{"compound": "gas-phase reaction TiEt4 → TiHEt3 + C2H4", "method": "ωB97M-V//PBE0-D3(BJ)", "remark": "not checked against measurements", "Gibbs energy change on reaction at 700 K and 1 bar [kJ mol⁻¹]": 28}
{"compound": "gas-phase reaction WCl2(NMe2)4 → WCl2(NMe2)3 + NMe2", "method": "ωB97M-V//PBE0-D3(BJ)", "remark": "not checked against measurements", "Gibbs energy change on reaction at 700 K and 1 bar [kJ mol⁻¹]": 24}